Within r2SCAN+rVV10 on rev-vdW-DF2 geometries, Co adatom on a free-standing 1H-NbS2 monolayer with a V_S2 column vacancy (top and bottom S of the same column missing) (remark: not checked against measurements; noisy, as this method makes the sheet falsely magnetic) is found to have an out-of-plane migration barrier through the layer from the landing site of 1.50 eV.